{"compound": "monoclinic hafnia", "method": "PBEsol", "shortest distance between hafnium and a neighbouring atom [Å]": 2.041}